{"compound": "Pb2HgO2Cl2", "space_group": "C2/m", "method": "DSH", "calculated minimum direct energy gap [eV]": 3.925, "50th-percentile optical transition energy [eV]": 8.052}